compound	symmetry	case	method	remark	result
WCl3 + S⁻ channel of DEA to gaseous WSCl3	-	-	CCSD(T)//ωB97X-D3(BJ)	not checked against measurements; some of this molecule's thresholds have a large triples correction	minimum energy thermochemically required for the reaction at 0 K 2.92 eV
180° polarization domain wall on the (100) plane of orthorhombic ZrO2 (space group No. 29, Pca2_1)	-	with the tetragonal pattern reversed and the polar layers in register, strained across the polar axis by -1.5% along a and 0% along b	HSE06 on r2SCAN+rVV10 geometries	not checked against measurements	γDW 256.6 mJ/m²; barrier for the whole wall to move one step with oxygen crossing the cation plane 27.4 mJ/m²
an extra Ga atom in fluorosilicate glass (SiOF) with 7% F	-	charge +1, Fermi level at mid-gap, mean over cells' lowest sites	PBEsol on r2SCAN geometries	not checked against measurements; the glass is a bond-switching model	heat of solution relative to bulk Ga 0.97 eV; dissolution energy with respect to a free Ga atom -2.09 eV
isolated slab with 5 metal-atom layers built from bulk P21/c HfO2 in the (-111) orientation	-	HCl coverage of 1 per 44 Å² on each side	r2SCAN on r2SCAN+rVV10 geometries	not checked against measurements	surface energy per unit area (mean of both faces, relative to the crystal and free HCl at 0 K) 0.53 J m-2; E_form from bulk monoclinic P21/c and free molecular HCl at 0 K 142.8 meV per cation; ΔE_ads per HCl vs. the bare slab (exothermic if negative) -2.005 eV
bare NiAl (110) substrate	-	Hf atom (bonded to 4 Cl, and to Ni of the surface) of intact adsorbed HfCl4, at a coverage of 1.08/nm²	PBEsol ΔSCF on r2SCAN+rVV10 geometries	its lab check passed, but had no case like this; its calibration, in a metal, may not carry over; less sure for a transition metal in a compound	Hf 4f7/2 core-level binding energy relative to EF (calibrated against one experimental peak) 15.77 eV
wurtzite-structure Al0.75Sc0.25N with 6.25% cation-site occupancy by zirconium and 2.08% charge-compensating metal-site vacancies	-	(0001) layer biaxially strained by 0%, one quasi-random Al32Sc12Zr3N48 structure, one polar domain	LDA	the same calculation in r2SCAN+rVV10 missed its lab check	d33,f (clamped film, out-of-plane) 14.99 pm/V
gas-phase dissociation WF6(NMe3)⁻ (in loosely held pieces) → WF5(NMe3) + F⁻	-	-	ωB97M-V//ωB97X-D3(BJ)	not checked against measurements	D(0 K) 3.22 eV
cleavage of hydrogen from surface-bound CH3CH2CH2, with CH3CH2CH and H both staying adsorbed, on RuAl(100) terminated by aluminum	-	-	r2SCAN+rVV10//rev-vdW-DF2	not checked against measurements	reaction energy at infinite separation of the adsorbed species 1.06 eV
BaPt2Ga2	P21/c	r2SCAN structure, axes b < c < a	r2SCAN with spin–orbit coupling	-	mean Fermi velocity vF 3.65 ×10⁵ m/s
low-density a-InGaZnO4 (ρ = 5.53 g/cm³)	-	O atom (of a hydroxyl; neighbours Ga at 1.94 Å (which has 4 O), Zn at 2.00 Å (4 O), In at 2.34 Å (5 O); H at 1.005 Å; 1.0 Å from the defect) at an O vacancy holding two H (charge +2; as one H on metal and a hydroxyl; the missing O was bonded to 2 In and 1 Zn; nearest metals In at 2.1 Å, In at 2.1 Å, Zn at 2.6 Å, Zn at 3.6 Å and Zn at 3.6 Å)	r2SCAN ΔSCF	a learned potential made the glass; without the cell's charged background, about 0.2 eV higher per unit of positive charge	O 1s core-level binding energy shift relative to the O average in the defect-free film 2.36 eV
single oxygen vacancy with an added NH unit near the amorphous Al2O3/amorphous In3GaZn2O8 heterointerface	-	0.4 Å deep in a-Al2O3, measured from interface 1	r²SCAN	one site in one model; not checked against measurements	binding energy (positive if bound) relative to a free NH radical, charge 0 before and after 6.30 eV
an isolated pair of neutral Zn and Cs atoms	-	lowest electronic state found, relative to the separate atoms	scalar-relativistic Hartree-Fock	not checked against measurements	pair potential V(r) at r = 1.3 Å 55.33 eV; pair potential V(r) at r = 1.4 Å 39.04 eV; pair potential V(r) at r = 1.5 Å 28.05 eV; pair potential V(r) at r = 1.6 Å 20.53 eV; pair potential V(r) at r = 1.8 Å 11.71 eV; pair potential V(r) at r = 2 Å 7.122 eV